DFT results

According to harmonic transition-state theory on rev-vdW-DF2, the dissociation step *CHNH2 → *NH2 + *CH on the (110) facet of RuAl terminated by both Al and Ru (remark: this method missed its lab check on barriers) has a log10 k_fwd (s⁻¹) at 200 °C of 9.4, a log10 k_fwd (s⁻¹) at 300 °C of 10.1, a log10 k_fwd (s⁻¹) at 400 °C of 10.7 and a log10 of the site-normalized backward rate constant in s⁻¹ at unit coverages, 300 °C of 3.3.
According to r2SCAN, an O atom (bonded to 1 In and 3 Zn; 3.10 Å from the defect) at interstitial H (charge -1; as a hydroxyl; nearest metals In at 2.6 Å, In at 2.6 Å, Zn at 2.8 Å, In at 2.9 Å and Zn at 3.1 Å) in amorphous oxide with a metal composition of In:Ga:Zn = 2:1:2 (remark: such values missed their lab check; a learned potential made the glass; it may ionize in a larger cell; metals trap two of the electrons, and in HSE06 such forms are almost never as stable as charge +1) has a ¹⁷O C_Q of 4.10 MHz and an EFG asymmetry parameter η of 0.40.
At the r2SCAN+rVV10 level, a shorted capacitor of wurtzite GaN (0001) between V-ended VN(111) electrodes (8 cation planes thick, rock-salt VN strained to fit the film, single domain) (remark: this method missed its lab check; an interface reacted; carriers spilled into the film in r2SCAN+rVV10, so barriers and fields reflect a pinned band edge, not the interface; includes any change in the interface's bonding) shows an n-type SBH difference between polarization states (away from minus toward the electrode) of -2.22 eV and a λ_eff of -0.068 Å.
At the HSE06 ΔSCF on r2SCAN geometries level, Sc on Zr's site next to interstitial H in monoclinic ZrO2 in P21/c (charge 0, atom: O with 3 Zr at 2.15 to 2.24 Å and 1 Sc at 2.16 Å, 2.2 Å from the defect) (remark: such values missed their lab check) shows an O 1s BE shift referenced to the same crystallographic site in the pristine host of -0.23 eV and an O 1s BE shift referenced to the mean over O sites in the pristine host of 0.02 eV.
According to RPBE//r2SCAN+rVV10, the ligand transfer F* + Si(CH3)3(OCH3) → OCH3* + SiF(CH3)3, which hands OCH3 to a top Si atom (originally bonded to 3 O and 1 F) on alpha-cristobalite SiO2 (101) surface bearing 4.9 F per square nanometre (1.63 nm² surface cell) (remark: not checked against measurements) has an adsorption energy before reaction (negative if bound) of 0.32 eV, a reaction energy ΔE = E(separated products) − E(separated reactants) of -0.19 eV, an energy change from the separated reactants to the products as adsorbed, desorption not included of 0.03 eV and a product desorption energy of -0.22 eV.
According to ωB97M-V/C-PCM//B3LYP-D4, the SiH3–OSiH3 + OH⁻ reaction in water (Si–O cleavage, cluster model of HSQ) (microsolvated by 3 extra waters, 1 mol/L etchant, associative route) (remark: this method missed its lab check) has an overall free-energy barrier ΔG‡ (25 °C, largest climb from the reactants or any earlier minimum) of 30.6 kJ/mol and a lg(k/s⁻¹) per bond from Eyring theory at 25 °C and c(etchant) = 1 mol/L of 7.4.
At the rev-vdW-DF2 level, Hf(MeCp)2N adsorbed on Hf/N-terminated HfN(100) (remark: an adsorbate's ring lies on the surface, and has nearly left its metal) shows a net Bader charge of the adsorbate of -1.37 e, a Δφ on adsorption at 1.54 nm² per adsorbate of 0.08 eV and a highest-frequency harmonic mode of the adsorbate of 3132 1/cm.
According to HSE06 ΔSCF on r2SCAN geometries, an O atom (neighbours Zn at 1.83 Å (which has 4 O), Zn at 1.86 Å (4 O), Zn at 1.91 Å (4 O); 2.74 Å from the defect) at an O vacancy (charge +2; the missing O was bonded to 1 Ga and 2 Zn; nearest metals Ga at 2.4 Å, Zn at 2.7 Å, Zn at 2.7 Å, Zn at 2.7 Å and Zn at 2.8 Å) in a-Ga-Zn-O (cation ratio Ga:Zn = 1:5) (remark: not checked against measurements; a learned potential made the glass; without the cell's charged background, about 0.2 eV higher per unit of positive charge) has an O 1s core-level binding energy shift relative to the O average in the defect-free film of -0.71 eV.
According to rev-vdW-DF2, MoF5 adsorbed on the Si-terminated Mo3Si(110) surface pre-covered by 5.2 I nm⁻² (surface cell area 1.35 nm²) (remark: this method missed its lab check on clean surfaces; an adsorbed state may be short-lived) has a ΔE_ads relative to the clean surface (positive = weaker adsorption) of 0.70 eV.
At the r2SCAN+rVV10 level, the reaction B-N + H2S → B-SH + H-N of one molecule with one B-N bond in sp²-bonded amorphous BN (at one 1.48 Å bond picked for a low transition state and for a low product, with the attacked B bonded to 3 N, and the leaving N to 3 B at angles of 102° and 143° to the bond, with the molecule beside it, before it reacts) (remark: the glass is a bond-switching model) shows a Bader charge on the attacked B atom of 2.28 e, a QTAIM charge of the leaving N atom of -2.26 e, an atoms-in-molecules (AIM) net charge of the molecule's sulfur of -0.03 e and a q_Bader(transferred H) of -0.01 e.
According to r2SCAN, a Si dopant on a Sn site (Si(Sn)) in rutile tin dioxide (spin-polarized, total moment 1 μB at charge state +1 and 0 μB at charge state 0) (remark: one charge would lose its carrier to a band; from an extrapolated curve; such values missed their lab check) has an E(q = +1, R_eq of q = 0) − E(q = +1, R_eq of q = +1) of 0.33 eV and a S_HR in charge state +1, from the geometry of charge state 0 of 5.7.
According to LAK on r2SCAN geometries, MgZnO2 (Pmc21) with Ga on 3.12% of the Mg sites (6.6×10²⁰ cm⁻³) (ordered alloy, periodic array of neutral dopants, at the undoped r2SCAN lattice, no spin-orbit coupling) (remark: the same calculation in HSE06 missed its lab check) has a calculated band gap change of the undoped host at the same electron concentration in a jellium background of -0.004 eV, a blue shift of the absorption edge of the undoped host at the same electron concentration in jellium of 0.742 eV, an optical effective mass for the same electron doping modelled by a uniform neutralising background instead of dopants of 0.440 m0 and an unscreened Drude plasma energy with the dopants replaced by jellium at the same free-electron density of 1.44 eV.